DFT results

With PBEsol on r²SCAN geometries, we obtain for interstitial N (2.1 Å into the monoclinic HfO2(010) from the electrode's outer plane; nearest its centre are N at 0.0 Å, Ti at 2.1 Å and Hf at 2.2 Å) in a stack of metal-insulator-metal stack of monoclinic (010) HfO2 with (001) TiN electrodes (remark: atoms' shifts narrowly missed their lab check; one small model of the interface; the stack has a lower, rebuilt form; includes a wider rearrangement of the stack; atoms move off their sites) an initial-state contribution to the defect-induced Ti 2p binding-energy shift of an atom 2.1 Å from the defect's center of 0.18 eV, a defect-induced ΔEB(Hf 4f) (initial state, averaged over 2 atoms 2.2 Å from the defect center) of -0.32 eV, an initial-state contribution to the defect-induced Hf 4f binding-energy shift of an atom 2.3 Å from the defect's center of -0.35 eV, an initial-state contribution to the defect-induced Hf 4f binding-energy shift of an atom 2.4 Å from the defect's center of 0.05 eV, an initial-state contribution to the defect-induced O 1s binding-energy shift of an atom 2.6 Å from the defect's center of -1.25 eV and a defect-induced chemical shift of the oxygen 1s binding energy (initial state, one atom, lower-valued of 2 environments at 2.9 Å from the defect centre) of -0.56 eV.
Calculations on interstitial O (2.0 Å into the amorphous HfO2 from the electrode's outer plane; nearest its centre are O at 0.0 Å, Ti at 2.0 Å and Hf at 2.1 Å) in a stack of amorphous HfO2 and amorphous SiO2 between TiN(001) electrodes with 1.7 more O per nm² with PBEsol on r²SCAN geometries (remark: atoms' shifts narrowly missed their lab check; one small model of the interface; includes a wider rearrangement of the stack; atoms move off their sites) yield an initial-state contribution to the defect-induced Ti 2p binding-energy shift of an atom 2.0 Å from the defect's center of 0.41 eV, a defect-induced chemical shift of the hafnium 4f binding energy (initial state, one atom, lower-valued of 2 environments at 2.1 Å from the defect centre) of -0.25 eV, an initial-state Hf 4f core-level shift (CLS) in binding energy due to the defect for a single atom at 2.1 Å from its centre (higher in value of 2 inequivalent sites there) of 0.11 eV, an initial-state contribution to the defect-induced O 1s binding-energy shift of an atom 2.6 Å from the defect's center of -0.22 eV, an initial-state contribution to the defect-induced N 1s binding-energy shift of an atom 2.7 Å from the defect's center of -0.43 eV and an initial-state contribution to the defect-induced N 1s binding-energy shift of an atom 2.8 Å from the defect's center of -0.12 eV.